{"formula": "one layer of AlTe, isostructural with monolayer GaSe, placed on one polar layer of α-In₂Se₃", "case": "1×1 on 1×1 cells, the polar layer strained to fit, the polar layer's dipole away from GaSe-type AlTe, which lies on its sixfold side", "xc": "optB86b-vdW", "remark": "not checked against measurements", "valence band edge of GaSe-type AlTe relative to the vacuum below the polar layer [eV]": -4.637, "conduction band offset (GaSe-type AlTe's edge minus the polar layer's) [eV]": 1.541, "conduction band edge of GaSe-type AlTe relative to the vacuum below the polar layer [eV]": -2.863}